1. 4H-silicon carbide, B_Si–V_C, 4H polytype, charge 0, spin 1/2, on the hexagonal site of C and the quasi-cubic site of Si, about Cs symmetry, nucleus: Si with 3 C at 1.88 to 1.93 Å, 3.11 Å from the atom with the most spin, mean of 2 alike: DD-PBE0 on HSE06 geometries (remark: the isotropic part lacks core polarization) isotropic part of the ²⁹Si hyperfine tensor -53.2 MHz, b(²⁹Si) (A∥ = a + 2b) -8.88 MHz
2. diamond cubic silicon (space group #227), C_Si–Nᵢ, charge 0, spin 1/2, about C1 symmetry, nucleus: Si with 4 Si at 2.36 to 2.44 Å, 5.74 Å from the atom with the most spin: r2SCAN on HSE06 geometries (remark: the isotropic part lacks core polarization) isotropic part of the ²⁹Si hyperfine tensor -69.2 MHz, b(²⁹Si) (A∥ = a + 2b) -5.14 MHz
3. quartz (silica) (space group #154), Oᵢ–Oᵢ, charge 0, spin 1, about C1 symmetry, nucleus: Si with 4 O at 1.60 to 1.62 Å, 2.82 Å from the atom with the most spin: DFT-HSE06 (remark: the isotropic part lacks core polarization) isotropic part of the ²⁹Si hyperfine tensor -0.52 MHz, b(²⁹Si) (A∥ = a + 2b) -0.49 MHz
4. beta-Si3N4 (space group P63/m), C on Si's site next to a vacancy of N, charge 0, spin 1/2, on the N site with 3 Si at a mean 1.73 Å, about Cs symmetry, nucleus: Si with 3 N at 1.75 to 1.77 Å, 3.28 Å from the atom with the most spin: DFT-HSE06 (remark: the isotropic part lacks core polarization) isotropic part of the ²⁹Si hyperfine tensor -9.73 MHz, b(²⁹Si) (A∥ = a + 2b) -1.37 MHz
5. sinoite (disilicon dinitride oxide), V_Si, charge +1, spin 1/2, about C1 symmetry, nucleus: Si with 1 O at 1.64 Å and 3 N at 1.70 to 1.72 Å, 1.64 Å from the atom with the most spin: r2SCAN on HSE06 geometries (remark: the state is in doubt; the isotropic part lacks core polarization) isotropic part of the ²⁹Si hyperfine tensor 40.6 MHz, b(²⁹Si) (A∥ = a + 2b) -0.85 MHz